Simulation summary

| formula | space group | theory | average volume per atom [Å³ per atom] |
|---|---|---|---|
| Pt3Ag2 | R-3m | r²SCAN | 16 |